Simulation summary

Calculations on a (0001) film of Mn2Ga2Si (about 10 Å thick (on the ordered crystal's own axes)) with DFT-LDA yield a workfunction of 4.65 eV.
With DFT (PBEsol), we obtain for the (100) surface plane of D023 MgAg3 (10.2-Å-thick slab) a workfunction of 4.14 eV.
Calculations on the (110) surface plane of FeCo4Ga5 (P4/mmm) (8.0-Å-thick slab) with HSE06 hybrid DFT (remark: doubtful) yield a workfunction of 4.34 eV.
With HSE06 hybrid DFT, we obtain for a thin film exposing the (100) face of W5Mo4 (thickness of about 9 Å, with substitution of the outermost W by Ru) a workfunction of 3.92 eV.
With r2SCAN+SOC, we obtain for the (001) surface plane of Pd8AuZn2 (C2/m) (11.8-Å-thick slab) a workfunction of 4.66 eV.
Calculations on the (001) surface of Mg5In6Al (Immm) (13.6 Å film) with r2SCAN meta-GGA yield a workfunction of 3.99 eV.
With r2SCAN meta-GGA, we obtain for the (100) surface of ZrS (P4/nmm) (5.4 Å film) (remark: doubtful: the cell's symmetry or starting geometry may have kept it from a lower structure) a workfunction of 3.55 eV.
Calculations on the (010) surface plane of Co2PtNi3 (Amm2) (3.9-Å-thick slab) with optPBE-vdW yield a workfunction of 4.93 eV.
Calculations on In substituting for Sn in a sheet of SnPt2Se6 (1 in 4) with vdW-DF-cx yield a workfunction of 5.91 eV.
With DFT (PBEsol), we obtain for a thin film exposing the (100) face of CaIrSn (thickness ≈ 11 Å, indices referred to the ordered cell, La substituted for the outermost Ca) a workfunction of 3.17 eV.
Calculations on the (10-10) surface of ScRhAs (P-62m) (17.0 Å film) with r2SCAN meta-GGA yield a workfunction of 3.51 eV.
Calculations on the (0001) surface plane of Ir2In3 (P-3m1) (11.0-Å-thick slab) with DFT-LDA yield a workfunction of 4.49 eV.
With DFT (PBEsol), we obtain for the (11-20) surface plane of Hf2ZrC2N (P-3m1) (8.1-Å-thick slab) a workfunction of 3.41 eV.
Calculations on the (010) surface plane of ZrTaC2 (Pmmn) (9.1-Å-thick slab) with BLYP yield a workfunction of 3.23 eV.
With r2SCAN+SOC, we obtain for Pb_Bi in a sheet of MgZnBi (on 1 of 8 sublattice sites) (remark: doubtful) a workfunction of 3.93 eV.
Calculations on the (110) surface plane of Hf4MnRh3 (P4/mmm) (9.1-Å-thick slab) with DFT (PBEsol) yield a workfunction of 4.22 eV.